Computed values

Crystal, Symmetry, System, Functional, Calculated band gap [eV]
monoclinic PdCuBr6, C2/m, "nanosheet, 2 layers thick", HSE06+D3(BJ), 1.46
YPd2Ga, -, "(100)-oriented slab, ca. 7 Å thick", HISS, 0.00